First-principles data

## rhombohedral Si₂GeSn in R3m, silicon-site aluminum (Al_Si) (next to 1 Ge and 3 Sn), 1 in 14
GGA-PBE results
ΔE_sub: 0.4 eV

## SiC in P3m1, P substituting for C (site 4 of 5), 1 in 20
GGA-PBEsol results
remark: doubtful
ΔE_sub: 2.5 eV

## orthorhombic NbWMo₂S₈ (niobium tungsten molybdenum sulfide) in Pmm2, sulfur-site iodine (I_S) (site 4 of 4), 1 in 16
SevenNet-0 (machine-learned potential) results
remark: doubtful: it includes the strain energy of another functional's geometry
ΔE_sub: 0.7 eV

## inverse perovskite AlSc₃N, aluminum-site zinc (Zn_Al), 1 in 7
SevenNet-l3i5 (machine-learned potential) results
ΔE_sub: 0.5 eV

## tetragonal LaAu₂Si₂ (lanthanum gold silicide) in I4/mmm, silicon-site indium (In_Si), under -1% of biaxial strain in the (001) plane, 1 in 10
GGA-PBEsol results
ΔE_sub: 0.7 eV

## La2Zn17 in R-3m, Zr substituting for La, 1 in 4
PET-MAD-S 1.6 (machine-learned potential) results
ΔE_sub: 1.2 eV

## trigonal CdZnTe₂ (cadmium zinc telluride) in P3m1, cadmium-site mercury (Hg_Cd) (site 3 of 3), 1 in 12
r2SCAN+D3(BJ)-ATM results
remark: doubtful: it includes the strain energy of another functional's geometry
ΔE_sub: 0.7 eV

## BaSrTi2O6 in R3m, Ni substituting for Ti (site 1 of 2), 1 in 8
GGA-PBE results
remark: doubtful: it includes the strain energy of another functional's geometry
ΔE_sub: 8.6 eV

## orthorhombic BaSrRu₂O₆ (barium strontium ruthenium oxide) in Amm2, oxygen-site chlorine (Cl_O) (site 2 of 4), 1 in 18
MACE-MPA-0 (machine-learned potential) results
ΔE_sub: 1.8 eV

## tetragonal Ba₂YCu₃O₈ (barium yttrium copper oxide) in P4/mmm, barium-site lanthanum (La_Ba), 1 in 4
GGA-PBE results
ΔE_sub: -3.3 eV

## trigonal WNbS₃Te in P3m1, niobium-site gallium (Ga_Nb), 1 in 4
rev-vdW-DF2 results
remark: doubtful: it includes the strain energy of another functional's geometry
ΔE_sub: 2.0 eV

## hexagonal BaAlSi (barium aluminum silicide) in P6̄m2, barium-site lanthanum (La_Ba), 1 in 8
GGA-PBEsol results
ΔE_sub: -0.5 eV

## AgSbSeTe in P3m1, I substituting for Se, under -2% of biaxial strain in the (0001) plane, 1 in 9
GGA-PBE results
remark: doubtful
ΔE_sub: 0.2 eV

## tetragonal W-Mo-Cu-Al compound WMoCuAl₅ in P4/mmm, copper-site platinum (Pt_Cu), 1 in 4
revPBE results
remark: doubtful: it includes the strain energy of another functional's geometry
ΔE_sub: -0.1 eV

## hexagonal Na-Li-Hg compound NaLiHg in P6̄m2, lithium-site copper (Cu_Li), 1 in 12
GGA-PBE results
remark: doubtful
ΔE_sub: 0.6 eV

## rock-salt NaF in Fm-3m, Pb substituting for Na, 1 in 16
GGA-PBE results
remark: doubtful: it includes the strain energy of another functional's geometry
ΔE_sub: 4.8 eV

## trigonal MoWS₂Se₂ in P3m1, molybdenum-site iron (Fe_Mo), 1 in 4
DFT-LDA results
remark: doubtful: it includes the strain energy of another functional's geometry
ΔE_sub: 2.5 eV

## tetragonal TaSiAs in P4/nmm, tantalum-site niobium (Nb_Ta), 1 in 8
TPSS results
remark: doubtful: it includes the strain energy of another functional's geometry
ΔE_sub: -0.3 eV

## rhombohedral MgZnO₂ (magnesium zinc oxide) in R3̄m, oxygen-site nitrogen (N_O), 1 in 14
SevenNet-0 (machine-learned potential) results
ΔE_sub: 4.1 eV

## Al8As7Bi in Pmm2, Ga substituting for Al (site 4 of 6), 1 in 16
PBE+D3(BJ) results
remark: doubtful: it includes the strain energy of another functional's geometry
ΔE_sub: 0.2 eV

## orthorhombic nickel disilicide in Immm, silicon-site arsenic (As_Si), under +2% of biaxial strain in the (110) plane, 1 in 16
GGA-PBEsol results
ΔE_sub: 0.7 eV

## monoclinic W₂Ta₂GeSi₇ in Cm, germanium-site aluminum (Al_Ge), 1 in 4
r2SCAN meta-GGA results
ΔE_sub: -0.1 eV

## mercuric sulfate, mercury-site gallium (Ga_Hg) in a sheet, 1 in 4
SevenNet-l3i5 (machine-learned potential) results
ΔE_sub: -3.0 eV

## Ga5AlN6 in Cm, O substituting for N (site 3 of 6), 1 in 18
DFT-LDA results
remark: doubtful: it includes the strain energy of another functional's geometry
ΔE_sub: -0.7 eV

## monoclinic Sb₂As₂Se₃Te₃ in Cm, selenium-site phosphorus (P_Se) (site 1 of 3), 1 in 9
PBE+D3(BJ) results
ΔE_sub: 1.0 eV

## trigonal Ga₂PSb in P3m1, antimony-site tin (Sn_Sb), 1 in 9
GGA-PBEsol results
ΔE_sub: 0.4 eV

## trigonal SnGe₅Si₂ in P3m1, tin-site antimony (Sb_Sn), 1 in 4
rev-vdW-DF2 results
ΔE_sub: 0.4 eV

## tetragonal MgY₂S₄ (magnesium yttrium sulfide) in I4₁/amd, yttrium-site lead (Pb_Y), 1 in 8
r2SCAN meta-GGA results
remark: doubtful: it includes the strain energy of another functional's geometry
ΔE_sub: 5.6 eV

## Hf2TiSe6 in P-3m1, Sc substituting for Ti, 1 in 4
MACE-MPA-0 (machine-learned potential) results
remark: doubtful: it includes the strain energy of another functional's geometry
ΔE_sub: -0.8 eV

## trigonal SnPbSSe in P3m1, selenium-site arsenic (As_Se), 1 in 9
rev-vdW-DF2 results
ΔE_sub: 1.1 eV

## La6GaAs in P4/mmm, Ge substituting for As, 1 in 4
PET-OMat-S (machine-learned potential) results
ΔE_sub: 0.6 eV

## RuAl2 in I4/mmm, Ag substituting for Ru, under -0.5% of biaxial strain in the (001) plane, 1 in 9
GGA-PBE results
remark: doubtful: it includes the strain energy of another functional's geometry
ΔE_sub: 2.8 eV